Calculated properties

[r²SCAN+rVV10] a free-standing (011) film of 8 cation layers cut from polar orthorhombic (Pca21) ZrO2, polar axis c, at -1.5% biaxial strain, bare (remark: not checked against measurements; it may have no barrier to the lower form; only metastable): vacuum level (VL) offset of the +P face with respect to the −P face = -1.77 eV
[r2SCAN] gallium nitride, iron-hydrogen pair (Fe(Ga)–Hᵢ), global-minimum configuration found for each charge state (remark: not checked against measurements): ε(0/+1) − E_v = 1.03 eV, pressure coefficient of the (+1/0) charge transition level with respect to the valence band edge = 0 meV/GPa, d[E_C − ε(+1/0)]/dP = 35 meV/GPa
[r²SCAN-D4//ωB97X-D3(BJ)] the gas-phase ion-pair formation e⁻ + YH(NEtMe)2 → Y(NEtMe)2⁺ (rearranged) + H⁻ + e⁻ (remark: not checked against measurements): thermochemical threshold E_th(0 K) = 7.11 eV
[harmonic transition-state theory on RPBE//rev-vdW-DF2] MoOCl₄* dissociation into MoOCl₃* and Cl* on Si-terminated Mo₃Si(110) with 5.2 preadsorbed I atoms per nm², A = 1.35 nm² (remark: only an estimate, as no saddle converged; may be too fast, as any rise to the separated fragments isn't counted): log10 of the rate constant of the forward reaction in s⁻¹ at 200 °C = 9.0, log10 of the rate constant of the forward reaction in s⁻¹ at 300 °C = 9.6, log10 of the rate constant of the forward reaction in s⁻¹ at 400 °C = 10.1
[HSE06 on r²SCAN geometries] a-GaZnO (Ga:Zn = 1:1), O atom (bonded to 2 Ga and 2 Zn; 3.94 Å from the defect) at interstitial H (charge -1; as a hydroxyl; nearest metals Zn at 2.2 Å, Zn at 2.5 Å, Ga at 2.7 Å, Ga at 2.8 Å and Ga at 3.0 Å) (remark: such values missed their lab check; a learned potential made the glass; metals trap two of the electrons; the sign means little, as η is near 1): C_Q(¹⁷O) = -2.55 MHz
[r²SCAN ΔSCF on HSE06 geometries] SiO₂ on Si₀.₇₅Ge₀.₂₅(001) pseudomorphic to Si, O atom (bonded to 2 Si at 1.62 to 1.65 Å with an angle of 135°; 3.3 Å from the defect's centre; 1.1 Å into the amorphous SiO2 from the interface) at a Si vacancy (charge 0; 2.0 Å into the Si0.75Ge0.25 from the interface) in a stack (remark: atoms' shifts narrowly missed their lab check; one small model of the interface; the alloy is an ordered stand-in; atoms move off their sites): O 1s binding energy shift relative to the average inside the defect-free amorphous SiO₂ = -0.74 eV
[PBEsol on HSE06 geometries] silicon, chlorine at a substitutional site, charge 0, spin 1/2, about C1 symmetry, nucleus: Si with 3 Si at 2.31 Å, 4.35 Å from the atom with the most spin (remark: may be spin-contaminated): ∫(ρ↑ − ρ↓) dV over the atom's Voronoi cell = -0.018 electrons
[HSE06] aluminum nitride, sulfur-scandium pair (S(N)–Sc(Al)), charge 0, spin 1/2, about Cs symmetry, nucleus: Al with 3 N at 1.85 to 1.87 Å and 1 S at 2.19 Å, 3.8 Å from the atom with the most spin: quadrupole coupling constant C_Q(²⁷Al) = 9.52 MHz, asymmetry parameter η = 0.33, ∫(ρ↑ − ρ↓) dV over the atom's Voronoi cell = 0.024 electrons, l = 0 projected spin population in the atom's PAW sphere = 0.006 electrons, spin-up minus spin-down p occupation in the atom's PAW sphere = 0.008 electrons, d-orbital spin population in the atom's PAW sphere = 0.002 electrons
[r²SCAN+rVV10] F/Rh(111) with 12.1 F atoms nm⁻² adsorbed on the originally clean surface, reaction F(g) → F(surface), cell area 0.75 nm² (remark: this method missed its lab check; a rebuilt layer, which a real surface needn't reach; r2SCAN+rVV10's magnetism here may be an artefact): average ΔE of reaction over the coverage range from zero to the present coverage = -3.45 eV
[RPBE on r²SCAN geometries] trigonal Ni₂Al₃ (#164), titanium diffusion via vacancies, on the Al sublattice, in a pair with one Al vacancy (remark: not checked against measurements; an upper bound; activation energies built on it missed their lab check): barrier to migration parallel to the (001) plane = 0.70 eV, upper bound on the migration barrier for three-dimensional diffusion = 0.98 eV, energy of the highest solute–vacancy exchange transition state above the lowest-energy solute–vacancy pair = 0.59 eV
[LAK ΔSCF on r²SCAN geometries] a-GaZnO (Ga:Zn = 5:1), Ga atom (with a share of the trapped electrons; neighbours O at 1.86, 1.89 and 1.96 Å; nearest metal Ga at 2.49 Å; 1.52 Å from the defect) at an O vacancy (charge 0; the missing O was bonded to 3 Ga; nearest metals Ga at 1.5 Å, Ga at 1.7 Å, Ga at 2.4 Å, Ga at 3.1 Å and Ga at 3.4 Å) (remark: not checked against measurements; a learned potential made the glass): Ga 2p core-level binding energy shift relative to the Ga average in the defect-free film = -0.42 eV
[ωB97X-D3(BJ)] pre-reaction complex of the gas-phase protolysis NbF₅ + CH₃SH → Nb(CH₃S)F₄ + HF, S = 0: distance between the H and F atoms that become bonded in the reaction = 2.74 Å, hydrogen-fluorine bond order from Mayer analysis for the bond that the reaction forms = 0.00
[G0W0@ωB97X-D3(BJ)//ωB97X-D3(BJ)] gaseous RuH2F, name: fluorodihydridoruthenium (remark: not checked against measurements; a species has a lower, rearranged form): BE of occupied level 1 (levels counted from the highest, degeneracies grouped) = 9.3 eV, BE of occupied level 2 (levels counted from the highest, degeneracies grouped) = 9.6 eV, BE of occupied level 3 (levels counted from the highest, degeneracies grouped) = 9.8 eV, BE of occupied level 4 (levels counted from the highest, degeneracies grouped) = 10.1 eV, BE of occupied level 5 (levels counted from the highest, degeneracies grouped) = 10.2 eV, BE of occupied level 6 (levels counted from the highest, degeneracies grouped) = 12.1 eV
[HSE06] h-BN (P63/mmc), Mg on B's site, at the measured lattice, charge 0, spin 1/2, about C1 symmetry, nucleus: N with 2 B at 1.39 to 1.41 Å and 1 Mg at 1.93 Å, 2.72 Å from the atom with the most spin: ¹⁴N Fermi contact hyperfine constant = 26.0 MHz, ¹⁴N dipolar HFCC A_dip (A∥ = A_iso + 2A_dip) = 9.77 MHz, ¹⁴N nuclear quadrupole coupling constant = -1.78 MHz, asymmetry parameter η = 0.55, ∫(ρ↑ − ρ↓) dV over the atom's Voronoi cell = 0.182 electrons, l = 0 projected spin population in the atom's PAW sphere = 0.011 electrons
[r²SCAN on r²SCAN+rVV10 geometries] pristine tungsten (110) substrate, C atom (in C5H13O2Si; bonded to 3 H and O; one of 2 alike) of reacted Si(nPr)(OMe)3 (split into C5H13O2Si (on W) and CH3O (on W)), adsorption density 0.67 nm⁻² (remark: other products may be lower): Bader effective charge of carbon in the ground state = 0.42 e, Bader atomic charge q(C) in the core-hole final state, hole charge counted = -0.64 e, adsorbate's uptake of Bader electrons in response to core ionisation (overstates the charge transfer) = 0.54
[ωB97M-V//r²SCAN+rVV10] fluorinated (1̄11) surface of monoclinic ZrO₂ with 18.0 F atoms per nm², reaction Zr* + 4 F* + 2 NH3(g) → Zr vacancy + ZrF4(NH3)2(g) at a top Zr atom (originally bonded to 6 F; already out on the surface, 6.4 Å from its lattice site), 1.33 nm² cell of a rebuilt version of the surface (remark: not checked against measurements; the last uptake includes an O atom's return to its site; the surface has many rebuilt forms, and lower ones may exist; the surface is metastable, as it has a lower form): overall reaction energy, normalized per atom removed = 0.63 eV
[r2SCAN] Ga vacancy near the amorphous HfO₂/amorphous InGaZnO₄ interface, 1.0 Å into the a-InGaZnO₄ from interface 1 (remark: one site in one model; a metastable level in HSE06; the glass itself may hold the carrier; includes a wider rearrangement of the stack; an unsure charge correction; a broken-symmetry spin state; the same calculation in HSE06 missed its lab check): (+4/+3) charge transition level above the VBM of amorphous InGaZnO₄ = 0.44 eV, (+2/+1) charge transition level above the VBM of amorphous InGaZnO₄ = 1.13 eV
[r²SCAN+rVV10] La-doped tetragonal (P42/nmc) Hf₀.₂₅Zr₀.₇₅O₂ with La on 6.25% of cation sites and compensating vacancies on 1.56% of O sites, fully relaxed, single Zr₂₃Hf₇La₂O₆₃ SQS (remark: this method missed its lab check): total energy difference with respect to the polar Pca2_1 polymorph = 10.9 meV per formula unit
[PBEsol on HSE06 geometries] zinc oxide, lithium-sulfur pair (Li(Zn)–S(O)), charge 0, spin 1/2, about Cs symmetry, nucleus: Zn with 3 O at 1.93 to 1.95 Å and 1 S at 2.30 Å, 2.3 Å from the atom with the most spin (remark: this charge is never the stable one; the isotropic part lacks core polarization): ⁶⁷Zn Fermi contact parameter a = -7.53 MHz, axial hyperfine parameter b(⁶⁷Zn) (where A∥ = a + 2b) = 1.37 MHz
[PBEsol ΔSCF on HSE06 geometries] amorphous Al2O3 on amorphous In3GaZn2O8, added F atom (bonded to 2 Al at 1.80 to 1.97 Å with an angle of 103°; 5.1 Å into the amorphous Al2O3 from the interface) at an O vacancy with added F (charge +1; 5.1 Å into the amorphous Al2O3 from the interface) in a stack (remark: atoms' shifts narrowly missed their lab check; one small model of the interface): core-level F 1s binding energy (on a scale that puts the mean O 1s line of the amorphous Al2O3 at 531 eV, calibrated to one measured line of each element) = 687.02 eV
[r²SCAN+rVV10//rev-vdW-DF2] Al(CH₃)₃_ads + NiCl₂_ads → Al(CH₃)₃Cl_ads + NiCl_ads over Ni(111) (remark: the same calculation in rev-vdW-DF2 missed its lab check; only an estimate, as no saddle converged): activation barrier with respect to the separately adsorbed reactants = 0.44 eV
[r²SCAN molecular dynamics] Si2N2O, recoiling N atom, sinoite structure, axes c < b < a, bonded to 3 Si, 200-atom cell at 0 K, kicked along [0.24 -0.08 -1], 35° from pointing at a bonded neighbour, on a line that passes 1.0 Å from the Si atom 1.4 Å ahead, one trajectory after a recoil of 20.6 eV: excess potential energy over the defect-free crystal at t = 26.07 fs = 14.13 eV, excess potential energy over the defect-free crystal at t = 40.03 fs = 16.06 eV, excess potential energy over the defect-free crystal at t = 60.18 fs = 16.96 eV, excess potential energy over the defect-free crystal at t = 88.25 fs = 16.17 eV, excess potential energy over the defect-free crystal at t = 130.13 fs = 14.66 eV, excess potential energy over the defect-free crystal at t = 194.57 fs = 13.55 eV
[harmonic transition-state theory on RPBE//rev-vdW-DF2] the reaction CHCHCHC* + O* → CCHCHC* + OH* on Ir(100): log10 of the forward rate coefficient in s⁻¹ per surface site at 200 °C, for unit coverages of the reactants = 5.0, log10 of the forward rate coefficient in s⁻¹ per surface site at 300 °C, for unit coverages of the reactants = 6.3, log10 of the forward rate coefficient in s⁻¹ per surface site at 400 °C, for unit coverages of the reactants = 7.3, log10 of the site-normalized backward rate constant in s⁻¹ at unit coverages, 300 °C = 4.1
[optB88-vdW on rev-vdW-DF2 geometries] pristine (0001) facet of Co, ordered monolayer of the phosphonic acid C12H24F3O3P (R-PO(OH)2 → RPO3H* + ½ H2, R = 12,12,12-trifluorododecyl), packing density 3.81 molecules/nm², 1 per supercell (remark: not checked against measurements; uncertain by about 0.2 μB): adsorption-induced change in the spin magnetic moment of the ferromagnetic slab = 0.0 μB per molecule
[r²SCAN on HSE06 geometries] m-hafnium oxide, indium-scandium pair (In(Hf)–Sc(Hf)), charge -1, spin 1/2, about C1 symmetry, nucleus: O with 2 Hf at 2.01 to 2.12 Å and 1 In at 2.11 Å, 2.93 Å from the atom with the most spin (remark: a lower, rearranged state exists): ¹⁷O quadrupolar coupling constant C_Q = -2.45 MHz, ∫(ρ↑ − ρ↓) dV over the atom's Voronoi cell = 0.034 electrons
[HSE06 on r²SCAN geometries] a-GaZnO (Ga:Zn = 1:2), O atom (bonded to 1 Ga and 2 Zn; 3.15 Å from the defect) at an O vacancy (charge +2; the missing O was bonded to 1 Ga and 2 Zn; nearest metals Zn at 2.0 Å, Ga at 2.0 Å, Zn at 2.2 Å, Ga at 3.2 Å and Zn at 3.2 Å) (remark: such values missed their lab check; a learned potential made the glass; includes a lasting rearrangement of the glass): C_Q(¹⁷O) = 4.82 MHz
[r2SCAN] cubic gallium antimonide (#216), Mg substituting for Ga at the Ga core of a 90° Shockley partial, Burgers vector 1/6⟨112⟩, line along ⟨110⟩, glide plane (111), core structure: glide set, with the double-period reconstruction, one defect per 17.3 Å of line: Mg nearest-neighbour distance at the dislocation core (q = -1) = 2.78 Å, Löwdin atomic charge of Mg at the dislocation core (defect charge state -1) = 1.35 e, core-centre distance of the minimum-energy site, charge -1 = 3.3 Å, excess Voronoi cell volume in the defect-free core at its preferred segregation site (charge state -1) = 6.4 %
[harmonic transition-state theory on rev-vdW-DF2] SiH₂I₂(ads) → SiHI₂(ads) + H(ads) on Si-terminated NbSi₂(101̄2), N(CH₃)₂-precovered at 3.9 nm⁻², A = 1.53 nm² (remark: this method missed its lab check on clean surfaces' barriers; the surface itself rearranges; the layer rearranges into a higher form than its reference, and a lower one may exist; any barrier to entering the layer is left out; only an estimate, as no saddle converged): log10 of the unblocked reaction probability per gas-surface encounter at 300 °C (no blocking by the layer) = -6.0
[HSE06] two H trapped at one O vacancy in amorphous In–Ga–O with an In:Ga cation ratio of 1:2, site average (remark: a learned potential made the glass; not checked against measurements): reaction energy per H atom for vacancy filling by H₂ gas (negative if favourable), vacancy charge +2 empty and 0 filled, E_F at the conduction band minimum = 0.10 eV
[HSE06] P vacancy near the Al₂O₃/In-terminated InP(001) interface, 4.9 Å into the InP from interface 2, the lower cation-terminated (001) face of InP against Al2O3, at a site bonded to 4 In (remark: one site in one model; a metastable level; this method missed its lab check; includes rebonding): vertical CTL from q = +2 to q = +1 with respect to the InP VBM = 0.81 eV, relaxation energy after the vertical transition from charge +2 to +1 = 0.69 eV, configuration coordinate displacement ΔQ for the +2/+1 transition = 9.8 amu^½ Å
[PBEsol on r²SCAN geometries] amorphous Al₂O₃ MIM capacitor with W(110) electrodes, model's only W atom bonded to seven W and two O in the electrode in a stack (remark: atoms' shifts narrowly missed their lab check; one small model of the interface; the stack has a lower, rebuilt form): W 4f ΔBE (initial state, ref. mean line inside the electrode) = 0.50 eV
[HSE06] bixbyite indium oxide, gallium-zinc pair (Ga(In)–Zn(In)), charge 0, spin 1/2, on the In site with 6 O at a mean 2.18 Å and the In site with 6 O at a mean 2.19 Å, about C1 symmetry, nucleus: Zn with 5 O at 2.00 to 2.30 Å, part of the defect, 2.66 Å from the atom with the most spin (remark: a lower, rearranged state exists): ⁶⁷Zn quadrupolar coupling constant C_Q = -17.1 MHz, asymmetry parameter η = 0.78, ∫(ρ↑ − ρ↓) dV over the atom's Voronoi cell = 0.001 electrons, l = 0 projected spin population in the atom's PAW sphere = -0.004 electrons, spin-up minus spin-down p occupation in the atom's PAW sphere = -0.004 electrons, d-orbital spin population in the atom's PAW sphere = 0.010 electrons